Computed values

We ran BEEF-vdW on rev-vdW-DF2 geometries on an ordered monolayer of the amine C4H11N (R-NH2 → RNH2*, R = butyl) on Co(0001) (clean surface) (4.76 molecules per nm², 1 per cell) (remark: not checked against measurements; uncertain by about 0.2 μB) and found that its m_spin(coated FM slab) − m_spin(uncoated FM slab) is -0.3 μB per molecule.